First-principles data

Ti4Bi2Sb5As (Amm2), biaxial ε_∥ = -2.4%, (010) plane by MS0 → density of states within about 0.4 eV of the Fermi level 0.411 states/eV per atom